Task: estimate the derived from diffusion Monte Carlo on cohesion (with LDA's fixed nodes) and from the RPA on formation and cohesion (on r2SCAN's orbitals) result for Ba2 O1 Te1 (P4/nmm, no. 129).
Answer: shortfall of the RPA's cohesive energy 0.14 eV per atom

Task: estimate the derived from diffusion Monte Carlo on cohesion (with LDA's fixed nodes) and from the RPA on formation and cohesion (on r2SCAN's orbitals) result for Sr3(AsO4)2 (R-3m).
Answer: shortfall of the RPA's cohesive energy 0.23 eV per atom

Task: estimate the derived from diffusion Monte Carlo on cohesion (with LDA's fixed nodes) and from the RPA on formation and cohesion (on r2SCAN's orbitals) result for magnesite (MgCO₃) (R3̄c, no. 167).
Answer: shortfall of the RPA's cohesive energy 0.31 eV per atom

Task: estimate the derived from diffusion Monte Carlo on cohesion (with LDA's fixed nodes) and from the RPA on formation and cohesion (on r2SCAN's orbitals) result for Al2 C1 O1 (Pna2₁, no. 33).
Answer: shortfall of the RPA's cohesive energy 0.32 eV per atom

Task: estimate the derived from diffusion Monte Carlo on cohesion (with LDA's fixed nodes) and from the RPA on formation and cohesion (on r2SCAN's orbitals) result for C1 O2 (P4₂/mnm, no. 136).
Answer: shortfall of the RPA's cohesive energy 0.35 eV per atom

Q: What does derived from diffusion Monte Carlo on cohesion (with LDA's fixed nodes) and from the RPA on formation and cohesion (on r2SCAN's orbitals) give for LiAlB4C4 (Cmce)?
A: The shortfall of the RPA's cohesive energy is 0.40 eV per atom.

Q: What does derived from diffusion Monte Carlo on cohesion (with LDA's fixed nodes) and from the RPA on formation and cohesion (on r2SCAN's orbitals) give for berlinite (AlPO4) (P3121)?
A: The shortfall of the RPA's cohesive energy is 0.31 eV per atom.

Q: What does derived from diffusion Monte Carlo on cohesion (with LDA's fixed nodes) and from the RPA on formation and cohesion (on r2SCAN's orbitals) give for C3 S2 (Cmce, no. 64)?
A: The shortfall of the RPA's cohesive energy is 0.37 eV per atom.

Task: estimate the derived from diffusion Monte Carlo on cohesion (with LDA's fixed nodes) and from the RPA on formation and cohesion (on r2SCAN's orbitals) result for Br1 Cl4 P1 (P4/nmm, no. 129).
Answer: shortfall of the RPA's cohesive energy 0.23 eV per atom

Task: estimate the derived from diffusion Monte Carlo on cohesion (with LDA's fixed nodes) and from the RPA on formation and cohesion (on r2SCAN's orbitals) result for kotoite (Mg₃(BO₃)₂).
Answer: shortfall of the RPA's cohesive energy 0.26 eV per atom

Task: estimate the derived from diffusion Monte Carlo on cohesion (with LDA's fixed nodes) and from the RPA on formation and cohesion (on r2SCAN's orbitals) result for chalcopyrite BeSiN2 (I-42d).
Answer: shortfall of the RPA's cohesive energy 0.17 eV per atom

Q: What does derived from diffusion Monte Carlo on cohesion (with LDA's fixed nodes) and from the RPA on formation and cohesion (on r2SCAN's orbitals) give for Sr2C3 (C2/m)?
A: The shortfall of the RPA's cohesive energy is 0.28 eV per atom.

Task: estimate the derived from diffusion Monte Carlo on cohesion (with LDA's fixed nodes) and from the RPA on formation and cohesion (on r2SCAN's orbitals) result for (C₆H₁₆O₃N₂)Cl₂·H₂O (P1, no. 1).
Answer: shortfall of the RPA's cohesive energy 0.23 eV per atom

Task: estimate the derived from diffusion Monte Carlo on cohesion (with LDA's fixed nodes) and from the RPA on formation and cohesion (on r2SCAN's orbitals) result for I1 Li1 (Fm3̄m, no. 225).
Answer: shortfall of the RPA's cohesive energy 0.20 eV per atom